{"formula": "orthorhombic B4AlSb3As2", "sg": "Imm2, no. 44", "case": "+0.75% [001] uniaxial strain", "xc": "PET-MAD-S 1.6 (machine-learned potential)", "volume [Å³ per atom]": 18.1}
{"formula": "A15 W", "xc": "WC", "remark": "doubtful", "density of states within about 0.2 eV of the Fermi level [states/eV per atom]": 0.364}
{"formula": "rhombohedral potassium aluminum sulfide KAlS2", "sg": "R-3m, no. 166", "xc": "WC", "hole mass (harmonic mean over directions) [m_e]": 0.756, "shear modulus (Hill average) [GPa]": 35.44, "Young's modulus (Hill average) [GPa]": 88.24, "elastic constant C11 [GPa]": 111.3, "elastic constant C12 [GPa]": 38.20}
{"formula": "HfZr3P2", "sg": "I4mm", "xc": "PBEsol", "elastic constant C33 [GPa]": 300.5, "elastic constant C44 [GPa]": 67.71, "Drude plasma energy (mean over directions) [eV]": 4.301, "Drude plasma energy (in the basal plane) [eV]": 4.714, "Drude plasma energy (along c) [eV]": 3.321, "resistivity times mean free path, ρλ (mean over directions) [10⁻¹⁶ Ω m²]": 13.67}